First-principles data

formula, space group, system, method, remark, result
low-density amorphous InGaZnO4 (5.24 g/cm³), -, "O atom (bonded to 2 In and 1 Ga; 2.99 Å from the defect) at an O vacancy holding one H (charge -1; as H on metal; the missing O was bonded to 2 In and 1 Ga; nearest metals Ga at 1.8 Å, In at 2.2 Å, In at 2.5 Å, Ga at 3.2 Å and In at 3.5 Å)", LAK on r2SCAN geometries, "such values missed their lab check; a learned potential made the glass; metals trap two of the electrons, and in HSE06 such forms are almost never as stable as charge +1; includes a lasting rearrangement of the glass", C_Q(¹⁷O) 4.80 MHz
gas-phase reaction Hf(CH3)2Cp2 + SiH(NH2)3 → HfH(CH3)Cp2 + Si(CH3)(NH2)3, -, second reactant: a molecular model of a hydride on nitride; surface modeled: silicon nitride, r2SCAN-D4//ωB97X-D3(BJ), not checked against measurements, ΔH_rxn at 298 K -19.0 kJ/mol
gas-phase reaction SnMe(NMe2)3 + HF → SnF(NMe2)3 + CH4, -, -, CCSD(T)//PBE0-D3(BJ), not checked against measurements, enthalpy of reaction at 298 K -78.5 kJ/mol
gas-phase abstraction reaction of InCl3 with CH3 to give InCl2 and CH3Cl, -, -, transition-state theory with Eckart tunneling on ωB97M-V//ωB97X-D3(BJ), -, "log₁₀ reaction probability per collision (100 °C, high-pressure limit) -11.0; log₁₀ reaction probability per collision (200 °C, high-pressure limit) -9.2; log₁₀ reaction probability per collision (300 °C, high-pressure limit) -8.1; log₁₀ reaction probability per collision (400 °C, high-pressure limit) -7.2"
perovskite-type CaTiO3, -, "(001) thin film with in-plane lattice fixed to that of LaNiO3, P21/m structure, pseudocubic frame with a ≤ b", PBEsol, the same calculation in r2SCAN+rVV10 missed its lab check; its symmetry isn't settled; r2SCAN+rVV10 missed a lab check of how strain shifts anatase's soft mode, wavenumber of the soft transverse optical phonon polarised along a 55 1/cm; frequency of the soft mode polarized along b 20 1/cm; soft-mode frequency ωs in the c direction 20 1/cm; proportion of the ionic dielectric response along a arising from the soft phonon 0.67; fraction of the b-axis ionic permittivity due to the soft mode 0.33; fractional soft-mode contribution to ε_ion along c 1
amorphous Ta2O5 with 4.7 OH per 100 Å² of surface, -, "reaction O-H* + HfCp(OMe)3 → O-Hf(OMe)3* + CpH (HfCp(OMe)3 = (cyclopentadienyl)trimethoxohafnium), simulation cell cross-section 1.27 nm²", HSE06-D3(BJ)//r2SCAN+rVV10, r2SCAN+rVV10 missed its lab check on barriers; one patch of a glass that a learned potential made; the slab has a lower form, ΔETS (vs. separated reactants) -1.19 eV
W_2/TaC(100) (clean surface), -, minimum-energy surface-parallel geometry, r2SCAN+rVV10, -, "d_min(W-W) in the cluster 2.32 Å; shortest bond length to surface C 1.97 Å; Bader charge transfer from the cluster to the support (positive when the cluster loses electrons) 0.17 e; total Hirshfeld spin moment of the cluster 0.0 μB; cluster–support adhesion energy, E_adh (gas-phase cluster fixed in the adsorbed geometry as reference, positive for binding) 7.51 eV"
amorphous 1:3:2 indium-gallium-zinc oxide, -, "O atom (bonded to 1 In, 1 Ga and 1 Zn; 3.21 Å from the defect) at interstitial H (charge -1; as H on metal; nearest metals In at 1.8 Å, Zn at 2.2 Å, Zn at 2.9 Å, Zn at 2.9 Å and Ga at 3.1 Å)", r²SCAN, "not checked against measurements; a learned potential made the glass; usually not the lowest form at this charge; includes a lasting rearrangement of the glass; without the cell's charged background, about 0.2 eV higher per unit of positive charge; with the core hole its sign may differ", initial-state O 1s core-level binding energy shift relative to the O average in the defect-free film -0.17 eV; initial-state O 1s core-level shift (CLS) from the same atom's binding energy in the pristine structure 0.10 eV
a-In-Ga-Zn-O (In:Ga:Zn = 2:1:3) containing an H_i defect, -, "sample-averaged, Fermi level at the conduction band minimum (n-type limit), ½H2 reference", HSE06, "a learned potential made the glass; the activation energy is too high, to judge by measurements", "E_f + Em (lowest formation energy, long-range migration barrier), q = +1 0.10 eV"
wurtzite-type AlN with magnesium substituted on 12.5% and silicon on 12.5% of the cation sites, -, "zero pressure, one Al36Mg6Si6N48 SQS", LDA, not checked against measurements, unit-cell dimension a 3.098 Å; lattice constant c 4.952 Å
amorphous 5:1:3 indium-gallium-zinc oxide, -, "O atom (neighbours Ga at 1.84 Å (which has 3 O), Zn at 2.03 Å (4 O), Zn at 2.11 Å (4 O), In at 2.32 Å (5 O); 2.86 Å from the defect) at an O vacancy (charge +1; the missing O was bonded to 2 In, 1 Ga and 1 Zn; nearest metals Ga at 2.1 Å, In at 2.2 Å, In at 2.5 Å, Zn at 2.5 Å and In at 3.5 Å)", HSE06 on r2SCAN geometries, not checked against measurements; a learned potential made the glass; the structure isn't a minimum in HSE06; it may ionize in a larger cell; this form is never the stable one in HSE06, oxygen-17 isotropic hyperfine coupling (HFC) -70.4 MHz; smallest-magnitude principal value of the ¹⁷O hyperfine tensor -59.5 MHz; oxygen-17 principal hyperfine parameter A of intermediate magnitude -60.1 MHz; ¹⁷O hyperfine principal value (largest in magnitude) -91.7 MHz
hydrogenated amorphous silicon carbonitride (SiCN:H) with 21% H (modelled as Si46N32C26H28), -, "one HF molecule, at one cell's lowest site, centred 2.07 Å from the nearest atom of the undisturbed glass, closest contact H to N 1.44 Å, at rest", r2SCAN+rVV10, "the glass is a bond-switching model; for the intact gas, which may also react with the glass", highest harmonic frequency of the guest (host atoms fixed) 1790 1/cm; 2nd highest harmonic eigenfrequency of the guest with the glass immobilised 1190 1/cm; 3rd highest harmonic eigenfrequency of the guest with the glass immobilised 1150 1/cm; 4th highest harmonic frequency of the guest (host atoms fixed) 290 1/cm; 5th highest harmonic frequency of the guest (host atoms fixed) 120 1/cm; 6th highest harmonic frequency of the guest (host atoms fixed) 100 1/cm
bare W(110) slab, -, "full inhibitor layer of butanal (bound by butanal → C4H7O* + ½ H2), in-plane cell area 1.48 nm², areal density of 4.0 molecules/nm²", r2SCAN+rVV10, this method missed its lab check on layers' densities and losses, mean ΔE_rxn per molecule -2.11 eV; reaction energy of putting back the most weakly held molecule -1.94 eV
*CHCHCHCHCCHC + *O → *CHCCHCHCCHC + *OH on Ru(10-11), -, -, harmonic transition-state theory on rev-vdW-DF2, this method missed its lab check on barriers, "log10 of the forward reaction rate per site in s⁻¹ at unit coverages and 200 °C -0.2; log10 of the forward reaction rate per site in s⁻¹ at unit coverages and 300 °C 2.2; log10 of the forward reaction rate per site in s⁻¹ at unit coverages and 400 °C 3.8; log10 of the reverse rate constant in s⁻¹ at 300 °C, per site at unit coverages 2.8"
amorphous 1:1:2 indium-gallium-zinc oxide, -, "O atom (bonded to 1 In and 2 Ga at 1.87 to 2.16 Å), pristine structure from quench run 4", r2SCAN with semicore states, such values missed their lab check; a learned potential made the glass, C_Q(¹⁷O) 6.11 MHz
solute Cl atom at the [1-10] symmetric tilt CSL boundary Σ19(331) in FCC Cu, -, Γ = 1/1.11 atoms/nm², r²SCAN, only its sign was checked against measurements, "solute-induced change in the work of separation per solute atom in the Rice-Wang model, solute staying where cleavage leaves it (negative = embrittling) -2.78 eV; work of separation with solute minus that without, per area (solute not moved to another surface site after cleavage) -0.40 J m⁻²"
α-cristobalite SiO2(101) with 4.9 Si-CH3 per nm², -, "etch step (*O)3Si(CH3) + HCl(g) → (*O)3SiCl + CH4(g) (HCl replacing CH3), supercell cross-section 1.63 nm²", r2SCAN+rVV10, not checked against measurements, E_ads of the reactant (negative if bound) -0.33 eV; overall reaction energy (isolated reactants to isolated products) -1.10 eV; E(adsorbed products) − E(separated reactants) -1.19 eV; E_des of the gaseous product 0.08 eV
protolytic elimination of HCl from SiH2Cl2 + HCOOH to form SiH2ClOCHO in the gas phase, -, -, transition-state theory with Eckart tunneling on CCSD(T)//ωB97X-D3(BJ), the same calculation in ωB97M-V missed its lab check on rates, decadic logarithm of the reaction rate constant in cm³ per molecule per second at 100 °C in the high-pressure limit -25.0; decadic logarithm of the reaction rate constant in cm³ per molecule per second at 200 °C in the high-pressure limit -22.8; decadic logarithm of the reaction rate constant in cm³ per molecule per second at 300 °C in the high-pressure limit -21.3; decadic logarithm of the reaction rate constant in cm³ per molecule per second at 400 °C in the high-pressure limit -20.3
electron-impact dissociative attachment of FeBr2(CO) gas forming FeBr(CO) and Br⁻, -, -, r2SCAN-D4//ωB97X-D3(BJ), not checked against measurements, 0 K thermochemical threshold energy -0.53 eV
coincidence interface of Rh(111) with two sheets of graphene, -, "13:16 coincidence cell, 13.9° rotation, graphene strained -1.6% and -1.6%", rev-vdW-DF2, not checked against measurements; an idealized interface, work of separation between the interfacial Rh layer and the rest of the Rh 4.86 J m⁻²
antiparallel PtSe2 (top)/SnS2 (bottom) bilayer during a lateral shift from AbC AcB to AbC BaC stacking, -, "anion positions in capital letters, lowest plane first, strained to remove the lattice mismatch", optB86b-vdW, not checked against measurements; sensitive to the choice of valence shells, interlayer binding energy (in AbC AcB stacking) 21.34 meV/Å²; sliding barrier (out of AbC AcB stacking) 24.74 meV per unit cell; sliding barrier per area (out of AbC AcB stacking) 2.099 meV/Å²; sliding barrier (out of AbC BaC stacking) 12.97 meV per unit cell; peak interlayer shear stress (out of AbC AcB stacking) 431 MPa
titanium disilicide, No. 70, point defect Ga_Si, optB86b-vdW on r2SCAN geometries, not checked against measurements, "Ga impurity formation energy, referenced to bulk Ga and bulk Si 0.51 eV"
β-Si3N4, P63/m, "vacancy of Si next to interstitial O, charge +3, spin 1/2, about C1 symmetry, nucleus: Si with 4 N at 1.71 to 1.89 Å, 2.91 Å from the atom with the most spin", DD-PBE0 on HSE06 geometries, the isotropic part lacks core polarization, isotropic hyperfine constant a(²⁹Si) -9.52 MHz; b(²⁹Si) (A∥ = a + 2b) -2.20 MHz
gaseous HfF2(NMe2)2, -, name: bis(dimethylamido)difluorohafnium, ωB97M-V without VV10//ωB97X-D3(BJ), not checked against measurements, isotropic static electronic polarizability 16.0 Å3